First-principles data

The reaction C2H4(g) → C2H4* (addition to dangling bonds; one C atom bonds to each site) at two neighbouring atoms of a step's edge (bare Si and bare Si) on bilayer-stepped 4H-SiC(000-1), otherwise H-saturated (2.62 nm² cell) was studied in RPBE//r²SCAN+rVV10 (remark: not checked against measurements; a structure isn't fully relaxed; its electronic state is in doubt), where its E(product) − E(separated reactants) equals -2.64 eV.

Within hybrid DFT (HSE06), a nitrogen dopant on an oxygen site adjacent to a nitrogen dopant on an oxygen site (N_O–N_O) in ZnO (zinc oxide) (charge +1, spin 1/2, about C1 symmetry, nucleus: Zn with 3 O at 1.92 to 1.93 Å and 1 N at 2.11 Å, 2.82 Å from the atom with the most spin) (remark: this charge is never the stable one; the isotropic part lacks core polarization) is found to have a ⁶⁷Zn A-tensor principal value closest to zero of 22.7 MHz, a middle ⁶⁷Zn A-tensor principal value (ordered by magnitude) of 23.1 MHz and a ⁶⁷Zn HFC tensor eigenvalue of greatest magnitude of 32.2 MHz.

Within ωB97M-V/SMD//B3LYP-D4 with 12 explicit outer waters, ligand substitution in water (C2H2O2S²⁻ + [Ru(H2O)6]³⁺ ⇌ [Ru(C2H2O2S)(H2O)4]⁺ + 2 H2O) (ligand, in any protonation state: thioglycolate) (remark: this method missed its lab check; the method's mean absolute error on like measurements is 1.8 log units) is found to have a log10 of the stability constant at 25 °C of 23.2 and a standard free energy of reaction (ΔG°_r, 25 °C) of -132.3 kJ mol⁻¹.

Within harmonic transition-state theory on optB88-vdW//rev-vdW-DF2, the reaction Mo((CH3)3CN)2(N(CH3)2)* → Mo((CH3)3CN)(N(CH3)2)* + (CH3)3CN* on Mo(321) (remark: the same calculation in rev-vdW-DF2 missed its lab check on barriers; a ligand is bound by another atom than usual) is found to have a log10 of the site-normalized backward rate constant in s⁻¹ at unit coverages, 300 °C of 0.4.

Within r²SCAN ΔSCF on r²SCAN+rVV10 geometries, an In atom (bonded to 3 C, and to 3 Ru of the surface) of intact adsorbed InMe3 on O-precovered Ru(0001) (0.25 ML, hcp sites, 2×2) (coverage 0.99 per nm²) (remark: its lab check passed, but had no case like this; its calibration, in a metal, may not carry over; at best metastable, as a reacted form is lower) is found to have an In 3d5/2 core-level binding energy relative to E_F (calibrated against one experimental peak) of 443.03 eV.

Si-C bond breaking by acid hydrolysis (H3O⁺, aqueous) in the SiF3-CH3 cluster model of a low-dielectric-constant organosilicate (2 further explicit waters, etchant at 1 mol/L, associative path) was studied in DLPNO-CCSD(T)/CBS//B3LYP-D4 plus ωB97M-V/SMD solvation (remark: this method missed its lab check; in ωB97M-V/SMD it lies below a neighboring minimum, so is no barrier from that side; probably too high, as the hydronium must stay beside the bond), where its activation free energy from the separated reactants to the first transition state (Si–O bond formation) at 25 °C equals 65.3 kJ mol⁻¹.

tetragonal (P42/nmc) ZrO2 with Ga on 12.5% of the cation sites and F on 6.25% of the anion sites (stress-free, one quasi-random Zr28Ga4O60F4 cell) was studied in DFT (r2SCAN) (remark: the same calculation in r2SCAN+rVV10 missed its lab check), where its E − E_Pca2_1 equals -8.9 meV per formula unit.

the gas-phase reaction AsBr3 + NH3 → AsBr2(NH2) + HBr was studied in ωB97M-V//PBE0-D3(BJ) (remark: not checked against measurements), where its reaction enthalpy change, ΔH_rxn (298 K) equals 43.3 kJ mol⁻¹, its Gibbs free energy change of the reaction at 298 K and 1 bar equals 40 kJ mol⁻¹, its Gibbs free energy change of the reaction at 500 K and 1 bar equals 37 kJ mol⁻¹ and its Gibbs free energy change of the reaction at 700 K and 1 bar equals 33 kJ mol⁻¹.

Within r²SCAN on r²SCAN+rVV10 geometries, a C atom (in C4H10AlO; bonded to 3 H and Al) of the adsorbed product of the step O-H* + AlMe2(OiPr) → O-AlMe(OiPr)* + CH4 on hydroxylated α-Al2O3 (0001) facet with bridge-bonded OH at a surface concentration of 15.3/nm² (coverage 0.73 per nm²) (remark: the product may have lower forms) is found to have a ground-state q_Bader(C) of -0.65 e, a final-state partial charge on C from Bader analysis, including the charge of the core hole of -1.33 e and an adsorbate's uptake of Bader electrons in response to core ionisation (overstates the charge transfer) of 0.10.

an As dangling bond (backed by three Ga) near the interface of HfO2 on GaAs(110) (0.9 Å into the GaAs from interface 1, the upper (110) face of GaAs against HfO2) was studied in TASK (remark: one site in one model; shallow levels aren't counted), where its charge state stable throughout the band gap of GaAs equals -1 e.

Within optB86b-vdW on r²SCAN geometries, a manganese dopant on a tantalum site (Mn_Ta) in Ta2N (ditantalum nitride) in P-31m (remark: not checked against measurements) is found to have a dissolution energy of Mn with elemental bulk Mn and Ta as reference states of 1.61 eV.

Within HSE06 on r²SCAN geometries, a Ga atom (bonded to 4 O; 3.07 Å from the defect) at an O vacancy (charge +2; the missing O was bonded to 1 In and 2 Ga; nearest metals Ga at 2.6 Å, In at 2.7 Å, Ga at 3.1 Å, Ga at 3.3 Å and Zn at 3.4 Å) in amorphous In-Ga-Zn oxide (In:Ga:Zn = 1:4:1) (remark: such values missed their lab check; a learned potential made the glass; includes a lasting rearrangement of the glass) is found to have a ⁷¹Ga quadrupole coupling constant (C_Q) of 12.5 MHz.